Calculated properties

Formula, System, Theory, Remark, Gibbs free energy at 25 °C of the upper point relative to the lower point (points taken from the ωB97M-V barrier) [kJ mol⁻¹]
aqueous-phase oxidative attack of Br₂ on the Ge–Ge bond of a Ge(GeH₃)(OH)₂-GeH₃ cluster representing germanium, "microsolvated by 3 additional waters, 1 mol/L etchant, concerted oxidation", B3LYP-D4/C-PCM, this method missed its lab check; ωB97M-V's barriers for Ge and SiGe are far above those from measured etch rates, 56.6
H₂PO₄⁻-promoted Si–O bond hydrolysis of the SiO₂ cluster model SiF₃-OSiH₃ in water, "microsolvated by 3 extra waters, 1 mol/L etchant, associative route", B3LYP-D4/C-PCM, this method missed its lab check; another of the molecules may react from a side branch more easily, 46.7
the aqueous cleavage of the Si-As bond of SiH2(OH)-AsH2 (a cluster model of arsenic-doped silicon) by HF with H3O⁺, "3 further explicit waters, etchant at 1 mol/L, its parts already together, associative path", B3LYP-D4/C-PCM, this method missed its lab check, 54.7
Ge–O bond cleavage in Ge(OH)-OGeOH (a cluster model of GeO) by H₃PO₄ in aqueous solution, "microsolvated by 3 extra waters, 1 mol/L etchant, associative route", B3LYP-D4/C-PCM, "this method missed its lab check; counts from a minimum that may not be reached; rough, as its top isn't a saddle", 26.1
aqueous cleavage of the Si-P bond of SiH2(OH)-PH2 (a cluster model of phosphorus-doped silicon) by HF with H3O⁺, "3 more waters included explicitly, 1 mol dm⁻³ etchant with its components already associated, proceeds associatively", B3LYP-D4/C-PCM, this method missed its lab check, 54.2
the aqueous cleavage of the B-O bond of B(OH)F-OSi(OH)3 (a cluster model of borosilicate glass) by HO2⁻ (keeping its O-O bond), "3 further explicit waters, etchant at 1 mol/L, associative path", B3LYP-D4/C-PCM, this method missed its lab check, 85.0
the aqueous cleavage of the Si-Si bond of SiH2(OH)-SiH3 (a cluster model of silicon) by NH2O⁻, "3 further explicit waters, etchant at 1 mol/L, associative path", B3LYP-D4/C-PCM, this method missed its lab check, 41.5
the aqueous cleavage of the Si-C bond of Si(OH)F2-CH3 (a cluster model of a low-k organosilicate) by water (helped by ethylenediamine), "3 further explicit waters, etchant at 1 mol/L, associative path", B3LYP-D4/C-PCM, this method missed its lab check, 155.7
"two-HF cleavage of the Si–C bond of SiF₃–CH₂SiH₃ in aqueous solution, a cluster model of either SiC or SiCO", "3 more waters included explicitly, 1 mol dm⁻³ etchant with its components already associated, proceeds associatively", B3LYP-D4/C-PCM, this method missed its lab check, 155.2
"Si-Cl scission by HF₂⁻ (aq., Si(SiH₃)₃-Cl cluster for post-halogen-etch Si)", "no further explicit waters, etchant at 1 mol/L, associative path", B3LYP-D4/C-PCM, "this method missed its lab check; rough, as its top isn't a saddle; with so few waters the barrier may be far off", 30.3
oxidation of the Si–Ge bond in SiH₃-GeH₃ (a cluster model of SiGe) by aqueous H₂O₂ in the presence of F⁻, "extra explicit H2O: 3, etchant: 1 M and preassociated, oxidation: multistep", B3LYP-D4/C-PCM, this method missed its lab check; ωB97M-V's barriers for Ge and SiGe are far above those from measured etch rates, 98.7
the aqueous cleavage of the Hf-O bond of Hf(OH)3-OAl(OH)2(H2O) (a cluster model of doped or mixed HfO2) by HCl, "3 further explicit waters, etchant at 1 mol/L, its parts already together, direct path with no adduct", B3LYP-D4/C-PCM, "this method missed its lab check; the metal has fewer neighbors than in many solids, so may react far more easily than its film; the metal may hold too few waters; ωB97M-V's barriers on metals are below measured ones; forms with a further bridge, which can be much lower, were left out", 77.4
the aqueous cleavage of the W-O bond of WO2(OH)-OWO2OH (a cluster model of WO3) by acid hydrolysis with H3O⁺, "6 further explicit waters, etchant at 1 mol/L, hydrolysis", B3LYP-D4/C-PCM, "this method missed its lab check; the metal has fewer neighbors than in many solids, so may react far more easily than its film; the metal may hold too few waters; ωB97M-V's barriers on metals are below measured ones; forms with a further bridge, which can be much lower, were left out", 49.7
reaction in which aqueous F⁻ cleaves the Si-H bond of SiH(OH)₂-H, "microsolvated by 3 extra waters, 1 mol/L etchant, associative route", B3LYP-D4/C-PCM, this method missed its lab check, 92.2
the aqueous oxidation of the Ge-Si bond of GeH(SiH3)(OH)-SiH3 (a cluster model of SiGe) by peracetic acid with HF, "3 further explicit waters, etchant at 1 mol/L, its parts already together, multistep oxidation", B3LYP-D4/C-PCM, this method missed its lab check; ωB97M-V's barriers for Ge and SiGe are far above those from measured etch rates, 58.5
"aqueous Zr(OH)₃-OZr(OH)₃ + OH⁻ reaction (Zr–O cleavage, ZrO₂ cluster model)", "explicit solvation by 2 extra waters, 1 molar etchant, hydrolytic mechanism", B3LYP-D4/C-PCM, "this method missed its lab check; the metal has fewer neighbors than in many solids, so may react far more easily than its film; the metal may hold too few waters; ωB97M-V's barriers on metals are below measured ones; forms with a further bridge, which can be much lower, were left out", 45.3
aqueous cleavage of the Ge-O bond of Ge(GeH3)(OH)2-OGeH3 (a cluster model of germanium's native oxide) by water, "pure water, 3 explicit water molecules added, via the associative pathway", B3LYP-D4/C-PCM, this method missed its lab check, 88.0
"Si-H bond oxidation by H₂O₂ together with NH₃ in water, with the Si(SiH₃)F₂-H cluster representing silicon", "extra explicit H2O: 3, etchant: 1 M and preassociated, oxidation: multistep", B3LYP-D4/C-PCM, this method missed its lab check, 51.4
breaking of the silicon–silicon bond in SiF₃-Si(SiH₃)(GeH₃)₂ (a molecular model of SiGe) by the F⁻ ion in water, "microsolvated by 3 extra waters, 1 mol/L etchant, associative route", B3LYP-D4/C-PCM, this method missed its lab check, 68.9
the aqueous cleavage of the Si-O bond of Si(OH)3-OAl(OH)3⁻ (a cluster model of a silicate of Al) by water (helped by H3PO4), "3 further explicit waters, etchant at 1 mol/L, associative path", B3LYP-D4/C-PCM, "this method missed its lab check; the metal has fewer neighbors than in many solids, so may react far more easily than its film; the metal may hold too few waters; forms with a further bridge, which can be much lower, were left out", 77.0
aqueous-phase reaction of HF with SiH₂(SiH₃)-SiH₃ (Si cluster model) that breaks the Si-Si bond, "microsolvated by 2 extra waters, 1 mol/L etchant, associative route", B3LYP-D4/C-PCM, this method missed its lab check, 145.2
the aqueous cleavage of the Si-O bond of SiH(SiH3)2-OH (a cluster model of silicon) by water, "3 further explicit waters, in pure water, associative path", B3LYP-D4/C-PCM, this method missed its lab check, 103.1
the aqueous cleavage of the Si-O bond of Si(OH)3-OSi(CH3)3 (a cluster model of a silylated oxide or low-k film) by H3PO4, "3 further explicit waters, etchant at 1 mol/L, associative path", B3LYP-D4/C-PCM, this method missed its lab check, 72.6
wet chemical oxidation of the Si-Si bond of Si(SiH₃)(OH)₂-SiH₃ (Si cluster model) with aqueous H₂O₂, "extra explicit H2O: 6, etchant: 1 mol/L, reaction type: multistep oxidation", B3LYP-D4/C-PCM, this method missed its lab check, 79.8
Si–Si bond scission in SiH₃-SiH₃ (Si cluster model) by aqueous OH⁻, "microsolvated by 4 extra waters, 1 mol/L etchant, associative route", B3LYP-D4/C-PCM, this method missed its lab check, 54.6
silicon–hydrogen bond scission in Si(OH)₃-H on reaction with NH₂O⁻ under aqueous conditions, "microsolvated by 3 extra waters, 1 mol/L etchant, associative route", B3LYP-D4/C-PCM, this method missed its lab check, 93.6
the aqueous cleavage of the Si-O bond of Si(OH)3-OSiH3 (a cluster model of SiO2) by OH⁻, "6 further explicit waters, etchant at 1 mol/L, associative path", B3LYP-D4/C-PCM, this method missed its lab check, 77.0
"reaction in which HCl cleaves the Ge–N bond of GeF₃-NH₂, a model fragment of an oxidised germanium nitride surface, in an aqueous medium", "3 more waters included explicitly, 1 mol dm⁻³ etchant with its components already associated, proceeds associatively", B3LYP-D4/C-PCM, this method missed its lab check, 84.8
"reaction GeH₂(GeH₃)-GeH₃ + HF₂⁻ (Ge-Ge cleavage, aqueous, Ge cluster model)", "direct reaction in 1 M etchant without forming an adduct, 4 extra explicit solvent waters", B3LYP-D4/C-PCM, "this method missed its lab check; rough, as its top isn't a saddle; ωB97M-V's barriers for Ge and SiGe are far above those from measured etch rates", 152.2
the aqueous cleavage of the Ti-N bond of Ti(NH2)3-NHTi(NH2)3 (a cluster model of a nitrogen-rich nitride of Ti) by HO2⁻ (keeping its O-O bond), "3 further explicit waters, etchant at 1 mol/L, a path on which the metal first binds the new group", B3LYP-D4/C-PCM, "this method missed its lab check; the metal has fewer neighbors than in many solids, so may react far more easily than its film; the metal may hold too few waters; ωB97M-V's barriers on metals are below measured ones; forms with a further bridge, which can be much lower, were left out", 38.5
Si–N bond rupture upon H₃PO₄ attack on the silicon nitride model compound SiF₃-NHSiF₃ in aqueous media, "microsolvated by 3 extra waters, 1 mol/L etchant, associative route", B3LYP-D4/C-PCM, this method missed its lab check; ωB97M-V's Si-N barriers are far below those from measured etch rates, 50.0
reaction of H₃O⁺(aq) with the Ga₂O₃ model cluster GaCl₂(H₂O)-OGa(OH)₂(H₂O) that hydrolyzes the Ga–O bond, "explicit solvation by 3 extra waters, 1 molar etchant, hydrolytic mechanism", B3LYP-D4/C-PCM, "this method missed its lab check; the metal has fewer neighbors than in many solids, so may react far more easily than its film; the metal may hold too few waters; ωB97M-V's barriers on metals are below measured ones; forms with a further bridge, which can be much lower, were left out", 34.5